DFT results

Calculations on the (100) surface plane of orthorhombic ordered In₀.₈Ga₀.₂P₀.₄As₀.₆ in Imm2, #44 (6.4 Å thick) with DFT (PBE) yield an avg. NN distance rNN of 2.573 Å, a slab thickness between the outermost nuclei of 4.885 Å and a minimum interatomic distance of 2.492 Å.